LDA gives the (11-20) facet of InGa2As2Sb in P3m1 (4.3 Å thin film) (remark: doubtful: it includes the strain energy of another functional's geometry) a surface energy of 0.5 J/m².

PBE+D3(BJ) gives a sheet of Pb2Sn2S3Se3 in C2/m (2 layers) a calculated band gap of 0.0 eV.

SevenNet-l3i5 (machine-learned potential) predicts that neutral F in an interstitial position in rutile-type silica (supercell size: 24 atoms, chemical potential limit: Si-rich) has a formation energy of 4.3 eV.

PBEsol gives HgCd2S2Se in P3m1 a volume of 26 Å³ per atom.

rev-vdW-DF2 gives HfTaCN in R3m a calculated band gap of 0.0 eV.

PW91 gives Pb5S4Se in C2/m (remark: doubtful) a hole mass (harmonic mean over directions) of 0.131 m_e.

LDA gives a free-standing 2D crystal of PbSnO2 in P4mm (number of layers: 1) (remark: doubtful) an ionization energy of 5.9 eV.

PBEsol predicts that Pb substituting for In in YSc2In2N5 in R-3m (1 in 6) has a net spin moment of the cell of 0.951 μB and a largest spin moment on one atom of 0.185 μB.